* hexagonal Nb₃Te₄ (space group P6₃/m, no. 176), r2SCAN structure: r2SCAN + Boltzmann transport with a constant mean free path (remark: this method missed its lab check; without dispersion, so weakly bound layers or chains may lie too far apart; so anisotropic that a polycrystal's value can lie far from the mean; numerically unsure, as it hardly conducts in one direction) apparent carrier concentration from the magnitude of the mean Hall coefficient at 295 K 0.126 ×10²² cm⁻³
* antipolar Pbca phase of Hf₀.₅Zr₀.₅O₂ with Lu and Ta substituted on 12.5% and 12.5% of the cation sites, respectively, stress-free, one quasi-random Hf12Zr12Lu4Ta4O64 cell: HSE06 on r2SCAN+rVV10 geometries (remark: not checked against measurements) theoretical bandgap energy (counting any defect levels) 5.12 eV
* amorphous In-Zn oxide (In:Zn = 1:1), O atom (neighbours Zn at 1.85 Å (which has 3 O), In at 2.09 Å (5 O), Zn at 2.10 Å (4 O), Zn at 2.22 Å (4 O); 2.76 Å from the defect) at an O vacancy (charge 0; the missing O was bonded to 2 In and 3 Zn; nearest metals Zn at 1.7 Å, In at 2.0 Å, Zn at 2.2 Å, Zn at 2.6 Å and In at 2.6 Å): LAK with a full core hole on r2SCAN geometries (remark: such values missed their lab check; a learned potential made the glass) O K-edge absorption onset shift relative to the same atom without the defect 0.00 eV, centre-of-gravity shift of the O K-edge absorption spectrum with respect to the same atom in the defect-free cell -0.12 eV
* CH₂N* dissociation to HCN* + H* on Si-terminated RhSi(011), a MnP-type structure indexed with b < a < c: r2SCAN+rVV10//rev-vdW-DF2 (remark: not checked against measurements) reaction energy E_rxn, non-interacting separate adsorbates 0.27 eV
* the gas-phase dissociative ionization e⁻ + SiH2Ph → SiHPh⁺ + H + 2 e⁻: B2GP-PLYP-D3(BJ)//ωB97X-D3(BJ) (remark: not checked against measurements) minimum energy thermochemically required for the reaction at 0 K 10.49 eV
* cleavage of the Si–N bond by aqueous HF₂⁻ in the Si(CH₃)₃-NHSiH₃ cluster model of SiCN, 3 further explicit waters, etchant at 1 mol/L, associative path: ωB97M-V/C-PCM//B3LYP-D4 (remark: this method missed its lab check) complexation free energy at 25 °C (reactant complex minus separated reactants) 33.7 kJ mol⁻¹, Gibbs free energy change at 25 °C from the separated reactants to transition state 1 (Si-F bond-forming step) 94.0 kJ mol⁻¹, ΔG(separated reactants → intermediate adduct) at 25 °C 56.9 kJ mol⁻¹, Gibbs free energy of the product complex relative to the separated reactants at 25 °C 9.8 kJ mol⁻¹
* gaseous SeH(SiMe3), name: hydrido(trimethylsilyl)selenium: ωB97M-V//ωB97X-D3(BJ) (remark: the ion is at best metastable) contribution of hydrogen 1s atomic orbitals to the molecular orbital holding the excess electron in the dissociated anion 47 %, contribution of selenium 4p atomic orbitals to the molecular orbital holding the excess electron in the dissociated anion 42 %, portion of the attached electron's MO in the fragmented anion not spanned by the occupied free-atom shells 9 %, r_rms of the excess-electron orbital (fragmented anion) 2.1 angstrom
* clean MgO(100), reaction Mg* + TiF4(g) → [1 Ti in Mg's place, with 2 F adsorbed]* + MgF2(g) at a top Mg atom (originally bonded to 5 O), 1.41 nm² cell: ωB97M-V//r2SCAN+rVV10 (remark: not checked against measurements) reaction energy for the conversion step 0.95 eV
* amorphous ternary oxide containing indium and zinc in a mole ratio of 5 to 1, O atom (neighbours Zn at 2.03 Å (which has 4 O), In at 2.15 Å (5 O), In at 2.28 Å (5 O), In at 2.32 Å (5 O); 2.6 Å from the defect) at an O vacancy (charge +2; the missing O was bonded to 4 In and 1 Zn; nearest metals Zn at 2.2 Å, In at 2.5 Å, In at 2.6 Å, In at 2.7 Å and In at 2.8 Å): LAK on r2SCAN geometries (remark: such values missed their lab check; a learned potential made the glass) ¹⁷O quadrupole coupling constant (C_Q) 1.34 MHz, quadrupolar asymmetry 0.84
* reaction Ta(CH₃)₃Cl₂* + AlH₃* → Ta(CH₃)₃Cl* + AlH₃Cl* on the Al-terminated Al₃Ta(110) surface: optB88-vdW//rev-vdW-DF2 (remark: the same calculation in rev-vdW-DF2 missed its lab check; an adsorbed state has a lower form, perhaps behind a barrier; a lower path, on which other bonds change too, may exist) E_TS − E_IS, with the reactants adsorbed separately as the initial state 0.98 eV
* Ge dangling bond with two Ge and one O back bonds near the Ge(001)/Al₂O₃ interface, 0.9 Å into the Ge from interface 1, the upper (001) face of Ge against Al2O3, total charge 0, reaction: Ge• + H2 → Ge-H + H: r2SCAN+rVV10 (remark: one path at one site in one model; the released atom ends up bonded, not free; not checked against measurements) energy of the initial state with respect to the neutral dangling bond plus free H₂ -0.08 eV, relative energy of the transition state (zero: separated neutral dangling bond and H₂ gas molecule) 0.57 eV, total-energy change from separated reactants to separated products 1.51 eV
* Ga3≡N• dangling bond near the HfO₂/GaN(0001) interface, 1.3 Å into the GaN from interface 2, the N face, (000-1), of GaN against HfO2: TASK (remark: one site in one model; shallow levels aren't counted; the defect moves or rebonds away from this site) lowest-energy charge state with the Fermi level at the GaN valence band edge 1 e, stable charge q at the GaN conduction-band edge Fermi level position -1 e
* β-Ga₂O₃ (space group C2/m, no. 12), S at the O position (SO), threefold (two octahedral Ga neighbors) O site, neutral, 1e20 defects/cm³: r2SCAN + T-matrix and Boltzmann transport (remark: this method missed its lab check; the longest shear waves are probably too slow) ⟨τ_ph-def⁻¹⟩ at 1 THz (mass difference only) 0.0041 ns⁻¹
* thermal ALD of Ru on Ru(0001) from Ru(dmpd)2, then NH3, then H2, doses: 10 Pa for 2 s then 100 Pa for 10 s then 100 Pa for 10 s, with 5 s purges, dmpd: 2,4-dimethylpentadienyl: a mean-field microkinetic model on r2SCAN+rVV10//rev-vdW-DF2 (worse than guessing on published processes) (remark: this model missed its lab check; the model has no sink for the precursor's carbon, so any that stays limits growth; no sign that the precursor is stable) ALD window upper limit (scan range 50–400 °C) 400 °C
* the reaction cyclo[CCCHCHCHCH]* → cyclo[CCCCHCHCH]* + H* on Al-terminated RuAl(100): rev-vdW-DF2 (remark: this method missed its lab check) forward activation barrier from the adsorbed reactant 1.61 eV
* gaseous CoF2, name: cobalt difluoride: binary-encounter-Bethe (BEB) theory on Hartree-Fock orbitals with an ωB97M-V threshold (remark: not checked against measurements; Hartree-Fock's electronic state may differ from DFT's) ⟨σ_ion v⟩ for Maxwellian electrons at kT_e = 2 eV 2.3e-17 m³/s, ⟨σ_ion v⟩ for Maxwellian electrons at kT_e = 3 eV 2.9e-16 m³/s, ⟨σ_ion v⟩ for Maxwellian electrons at kT_e = 5 eV 2.8e-15 m³/s, ⟨σ_ion v⟩ for Maxwellian electrons at kT_e = 10 eV 2.1e-14 m³/s
* pair of neutral Sr and W atoms in vacuum, lowest electronic state found, spin-unrestricted: scalar-relativistic PBE0 (remark: unlike r2SCAN's) net number of unpaired electrons at 1.5 Å 2, net number of unpaired electrons at 1.6 Å 2, net number of unpaired electrons at 1.8 Å 2
* gas-phase reaction ZnH(NH2) → Zn + NH3: ωB97M(2)//PBE0-D3(BJ) (remark: not checked against measurements) reaction enthalpy change, ΔH_rxn (298 K) 6.0 kJ mol⁻¹
* gas-phase dissociation ReMe → Re + CH3: CCSD(T)//ωB97X-D3(BJ) (remark: not checked against measurements) D_0 1.92 eV
* O-deficient, B-doped monoclinic Hf₀.₅Zr₀.₅O₂ (P21/c), 6.25% of cation sites holding B and 1.56% of O sites empty for charge neutrality, stress-free, one quasi-random Hf15Zr15B2O63 cell: r2SCAN+rVV10 (remark: not checked against measurements) theoretical bandgap energy (counting any defect levels) 4.27 eV
* α-quartz SiO₂ (space group P3₂21, no. 154), S-H pair (S_O–Hᵢ), charge +1: r²SCAN (remark: such values missed their lab check) O 1s binding energy shift relative to defect-free bulk in the initial-state approximation (single atom 2.5 Å from the defect centre) 1.19 eV, O 1s BE shift vs. the defect-free crystal in the initial-state approximation (single atom 2.7 Å from the defect centre, 3rd highest in value of 3 environments at this distance) 0.86 eV, O 1s BE(defective) − BE(pristine), initial state only, single atom, 2nd highest value of 3 kinds of site at 2.7 Å from the defect centre 1.14 eV, initial-state O 1s core-level binding-energy shift relative to the perfect crystal (single atom 2.7 Å from the defect center, highest value among 3 inequivalent sites at that distance) 1.24 eV, O 1s binding energy shift relative to defect-free bulk in the initial-state approximation (single atom 2.9 Å from the defect centre) 1.21 eV, O 1s binding energy shift relative to defect-free bulk in the initial-state approximation (single atom 3.3 Å from the defect centre) 1.28 eV
* gas-phase dissociative ionization e⁻ + MoCl4(NEtMe) → MoCl4⁺ + NEtMe + 2 e⁻: r2SCAN-D4//ωB97X-D3(BJ) (remark: not checked against measurements) minimum energy thermochemically required for the reaction at 0 K 10.39 eV
* PtAl2 (space group Fm-3m), interstitial Pt, in an open site, not as a dumbbell, lowest such form found: PBEsol + dilute-defect thermodynamics with r2SCAN vibrations (remark: not checked against measurements) base-10 logarithm of the equilibrium number of defects per lattice site at 400 °C in the stoichiometric compound -3.6, log10 of the equilibrium defect site fraction (per lattice site) at 400 °C, 0.2 at.% Al excess -5.8, log10 of the equilibrium defect site fraction (per lattice site) at 400 °C, 0.2 at.% Pt excess -2.5
* monoclinic HfO₂, Sn-N pair (Sn_Hf–Nᵢ), charge 0, at a 3-fold site of O, C1 symmetry, local vibrational mode: the only one, mainly a stretch of O-N: HSE06 at r2SCAN's lattice (remark: its lab check passed, but had no case like this) harmonic wavenumber 1273 cm^-1